compound, space group, case, method, remark, result
β-tin Si, "I4₁/amd, #141", -, DFT (PBEsol), -, density of states within about 0.2 eV of the Fermi energy 0.353 states/eV per atom; Fermi velocity averaged over the Fermi surface 12.63 10⁵ m/s
magnesium gallium antimonide (Mg₄GaSb), "R3̄m, #166", -, LDA (VWN), -, density of states within about 0.2 eV of the Fermi energy 0.190 states/eV per atom
ordered Hf₀.₄Ti₀.₆N, "C2/m, #12", +2.25% uniaxial deformation along [001], DFT (PBEsol), -, density of states within about 0.2 eV of the Fermi energy 0.393 states/eV per atom
WTiS₃Se, "P3m1, #156", -, r2SCAN+rVV10, -, density of states within about 0.2 eV of the Fermi energy 0.262 states/eV per atom
InBi, P4/nmm, -, PBE+D3(BJ), -, density of states within about 0.2 eV of the Fermi energy 0.297 states/eV per atom; Fermi velocity averaged over the Fermi surface 6.581 10⁵ m/s
Zr₂Ge₂TeO, "P4mm, #99", -, DFT (r2SCAN), doubtful, density of states within about 0.2 eV of the Fermi energy 0.143 states/eV per atom
barium tantalum ruthenium oxide (Ba₂TaRuO₆), "P4/mmm, #123", "uniaxially strained by -3% along [100], zero transverse strain", DFT (r2SCAN), -, density of states within about 0.2 eV of the Fermi energy 0.186 states/eV per atom; spin polarisation in the vicinity of the Fermi level -76.65 %; largest local magnetic moment (spin contribution) 0.808 Bohr magnetons; ΔE vs. the undeformed cell 14.83 meV per atom; σ_uniaxial (tensile > 0) -11.78 GPa
calcium bismuth niobium oxide (Ca₂BiNbO₆), "P4/mmm, #123", in the unit cell of Sr₂BiNbO₆, DFT (PBE), -, density of states within about 0.2 eV of the Fermi energy 0.138 states/eV per atom
NiAs-type RhBi, P63/mmc, -, DFT (r2SCAN), -, density of states within about 0.2 eV of the Fermi energy 0.580 states/eV per atom; Fermi velocity averaged over the Fermi surface 6.671 10⁵ m/s
V5C2N3, R-3m, at 8 GPa, vdW-DF-cx, -, density of states within about 0.2 eV of the Fermi energy 0.601 states/eV per atom
CoAgSn2, Pmn21, on the lattice of CoAgGe2, AM05, -, density of states within about 0.2 eV of the Fermi energy 0.329 states/eV per atom
In₂NAs, "R3m, #160", (112̄0) plane strained biaxially by +1.5%, DFT (PBE), -, density of states within about 0.2 eV of the Fermi energy 0.207 states/eV per atom; ΔE vs. the undeformed cell 3.660 meV per atom; avg. in-plane stress (+ = tension) 1.706 GPa